Simulation summary

Al2.533Y1.467C3 [R-3m], chemically disordered alloy / r2SCAN (remark: The cell didn't keep the structure that is given, since its atoms moved up to 1.5 Å from their sites, so its values are those of a distorted form) / ΔHf -0.15 eV per atom
TiNbC [P3m1] / r2SCAN / ΔHf -0.63 eV per atom
ScVTe2O8 [P21/c] / r2SCAN+rVV10 / ΔHf -2.16 eV per atom
Pt0.743Po0.257S2 [P-3m1], chemically disordered alloy / r2SCAN+rVV10 / ΔHf -0.29 eV per atom
La4RuN [C2/m] / r2SCAN+rVV10 / ΔHf -0.60 eV per atom
V0.25Nb0.75B2 [P6/mmm], chemically disordered alloy / r2SCAN / ΔHf -0.74 eV per atom
Ag2RhCl6 [R-3] / r2SCAN+rVV10 / ΔHf -0.75 eV per atom
ZrIr0.5Pd0.5Ge [Pnma], chemically disordered alloy / r2SCAN / ΔHf -0.94 eV per atom
Zn0.25Mg0.75GeAs2 [I-42d], chemically disordered alloy / r2SCAN / ΔHf -0.32 eV per atom
SmRh2B2C [I4/mmm] / r2SCAN / ΔHf -0.68 eV per atom
Ni0.667Mn2.333V2O8 [Cmce], chemically disordered alloy / r2SCAN+U / ΔHf -2.21 eV per atom
InV0.5P0.5O4 [Cmcm], chemically disordered alloy / r2SCAN / ΔHf -2.26 eV per atom